{"compound": "4H-silicon carbide", "system": "phosphorus incorporated on the carbon sublattice complexed with magnesium incorporated on the silicon sublattice, 4H polytype, charge +2, spin 3/2, on the quasi-cubic site of C and the quasi-cubic site of Si, about C3v symmetry, nucleus: Si with 4 C at 1.85 to 1.88 Å, 1.85 Å from the atom with the most spin, mean of 6 alike", "method": "HSE06 hybrid DFT", "remark": "the isotropic part lacks core polarization", "²⁹Si A-tensor principal component of least magnitude [MHz]": 10.1, "²⁹Si hyperfine parameter A2 (principal values ordered by magnitude) [MHz]": 10.5, "largest-magnitude principal value of the ²⁹Si hyperfine tensor [MHz]": 10.8}